DFT results

Crystal	Case	Method	Remark	Result
hydroxylated m-HfO2(001) (7.6 bridging OH nm⁻²)	reaction O-H* + O-SiH2(NEt2)* → (O)2SiH2* + HNEt2 (later ligand exchange; following O-H* + SiH2(NEt2)2 → O-SiH2(NEt2)* + HNEt2; the grafted Si is bonded to one O of the surface), computational cell spanning 1.06 nm^2	r2SCAN+rVV10	-	highest occupied level of the slab relative to the vacuum level before the reaction -5.69 eV; pre-reaction slab LUMO (vs. vacuum) -1.93 eV; post-reaction HOMO level of the slab relative to E_vac (any gaseous by-product removed) -6.86 eV; vacuum-aligned lowest empty level of the slab after reaction and purge of any gaseous product -2.42 eV
CO on the Si-terminated PtSi(011) surface (axes b < a < c) with a precoverage of 5.1 Cl per nm²	periodic surface cell of 1.58 square nanometres	r2SCAN+rVV10//rev-vdW-DF2	the same calculation in rev-vdW-DF2 missed its lab check on clean surfaces	ΔE_ads (negative for stable adsorption) -0.57 eV; change in adsorption energy relative to the clean surface (positive = weaker binding) 0.22 eV